Calculated properties

Task: estimate the r2SCAN+U+rVV10 result for AgMnScBr6 (space group P-31c).
Answer: average volume per atom 27.3 A^3/atom

Q: What does DFT (r2SCAN) give for Ni4GaAl3 (space group P4/mmm)?
A: The electron occupation of the 3p subshell per aluminum atom is 2.4 and the normalized first moment of the occupied Al 3p projected density of states about E_F is -4.61 eV.